Within HSE06, Sr7Sn23Sb2O32 (space group P1) is found to have a theoretical SOC-corrected band gap of 1.21 eV, a density of 5.59 g/cm3 and a formation energy with respect to competing phases of 117 meV/atom.
Within r2SCAN+rVV10, ordered Hg0.75Zn0.25Te (space group #121) is found to have an E_f of -0.25 eV atom⁻¹.
TlIn2O4 (space group Fd-3m) was studied in r²SCAN, where its density equals 7.96 g/cm3, its cohesive energy (E_coh) equals 4.08 eV atom⁻¹ and its DOS(EF) equals 0.32 per eV per atom.
Within r2SCAN+rVV10, Cs5KBa3Ta4O16 (space group Amm2) (no spin) is found to have a volume per atom of 18.5 Å^3/atom.